## O₂ on β-Si₃N₄(0001) with surface coverages of 6.0 NH₂/nm² and 6.0 NH/nm², coverage 0.67 per nm², intact
r2SCAN+rVV10 results
min. nonbonded d(O···N), O in adsorbate, N in surface: 3.24 angstrom
largest change in O-O bond length on adsorption: 0.001 angstrom